crystal  space group  case  method  remark  highest zone-center phonon frequency [cm-1]
Nb2CN  Pmm2  +1% biaxial strain in the (100) plane  DFT (PBE)  without LO-TO splitting  583
C3NTi4  Pm-3m  ε_[001] = -1.5%, uniaxial  GFN1-xTB (tight binding)  without LO-TO splitting  577